FeNiTe₂ (P3̄m1, No. 164) (-1.2% isotropic strain within the (112̄0) plane) was studied in GGA-PBEsol, where its strain normal to the (11-20) plane equals 1.069 %.
CoPdNi (P3m1) (-1.5% biaxial strain in the (11-20) plane) was studied in GGA-PBEsol, where its strain normal to the (11-20) plane equals 1.307 %.
Within r²SCAN, ZrMo₃C₂N₂ (P3̄m1, No. 164) (+2% isotropic strain within the (112̄0) plane) is found to have a strain normal to the (11-20) plane of -1.463 %.
Ge₂Ti₂Te₅ (P3̄m1, No. 164) (+1.5% isotropic strain within the (112̄0) plane) was studied in rev-vdW-DF2, where its strain normal to the (11-20) plane equals -0.816 %.
In₂GaAlO₆ (P6̄m2, No. 187) (+3% isotropic strain within the (112̄0) plane) was studied in GGA-PBE, where its strain normal to the (11-20) plane equals -2.533 %.
δ-AuSn (P63/mmc) (-1.5% biaxial strain in the (11-20) plane) was studied in GGA-PBEsol, where its strain normal to the (11-20) plane equals 1.765 %.
AuCuSnBi (P3m1, No. 156) (+2% isotropic strain within the (112̄0) plane) was studied in GGA-PBE, where its strain normal to the (11-20) plane equals -2.500 %.
Within rev-vdW-DF2, SnGe₄STe₄ (R3m, No. 160) (+0.75% isotropic strain within the (112̄0) plane) is found to have a strain normal to the (11-20) plane of -0.376 %.
Within GGA-PBEsol, Sn (P63/mmc) (+0.8% biaxial strain in the (11-20) plane) is found to have a strain normal to the (11-20) plane of -0.556 %.
Within r²SCAN, InGaAs2 (P3m1) (+1.5% biaxial strain in the (11-20) plane) is found to have a strain normal to the (11-20) plane of -0.885 %.
Within GGA-PBE, disodium peroxide (NaO) (P6̄2m, No. 189) (-2.4% isotropic strain within the (112̄0) plane) is found to have a strain normal to the (11-20) plane of 1.343 %.
GaInAsBi (P3m1, No. 156) (-1% isotropic strain within the (112̄0) plane) was studied in LDA, where its strain normal to the (11-20) plane equals 0.890 %.
Within GGA-PBEsol, hcp Mg (P63/mmc) (-2.4% biaxial strain in the (11-20) plane) is found to have a strain normal to the (11-20) plane of 2.252 %.
Within GGA-PBE, paraelectric lithium metaniobate (-3% isotropic strain within the (112̄0) plane) is found to have a strain normal to the (11-20) plane of 1.815 %.
Ta4CN (P312) (+1.6% biaxial strain in the (11-20) plane) was studied in GGA-PBEsol, where its strain normal to the (11-20) plane equals -1.355 %.
In₃GaN₃As (P3m1, No. 156) (-1% isotropic strain within the (112̄0) plane) was studied in GGA-PBEsol, where its strain normal to the (11-20) plane equals 1.031 %.
Within GGA-PBEsol, Ti2Pt2GeSi (R3m) (-1% biaxial strain in the (11-20) plane) is found to have a strain normal to the (11-20) plane of 0.857 %.
Within GGA-PBE, Ga3NPAs (P3m1) (+1.2% biaxial strain in the (11-20) plane) is found to have a strain normal to the (11-20) plane of -0.944 %.
Within GGA-PBEsol, In₃GaAl₂N₆ (P3m1, No. 156) (+1.2% isotropic strain within the (112̄0) plane) is found to have a strain normal to the (11-20) plane of -0.890 %.
Within GGA-PBEsol, Ti₂InC (P6₃/mmc, No. 194) (+1.5% isotropic strain within the (112̄0) plane) is found to have a strain normal to the (11-20) plane of -0.609 %.
CdPbSSe (R3m, No. 160) (+0.5% isotropic strain within the (112̄0) plane) was studied in GGA-PBEsol, where its strain normal to the (11-20) plane equals -0.502 %.
ScTaC₂ (P6₃/mmc, No. 194) (+0.5% isotropic strain within the (112̄0) plane) was studied in GGA-PBE, where its strain normal to the (11-20) plane equals -0.293 %.
Y₂ScInN₄ (R3m, No. 160) (+2.4% isotropic strain within the (112̄0) plane) was studied in GGA-PBEsol, where its strain normal to the (11-20) plane equals -1.303 %.
Within GGA-PBE, chromium(III) nitride (CrN) (P6̄m2, No. 187) (-1.2% isotropic strain within the (112̄0) plane) is found to have a strain normal to the (11-20) plane of 0.619 %.